Formula; Space group; Case; Functional; Remark; Result
VRhTe (vanadium rhodium telluride); No. 216; -; HSE06 hybrid DFT; doubtful; calculated Eg 0.47 eV
Ba2AlNbO6; Fm-3m; +2% biaxial strain in the (111) plane, other dimensions held; mBEEF; doubtful: the result may have an error that comes from the set-up or the analysis; electron effective mass m* 1.22 m₀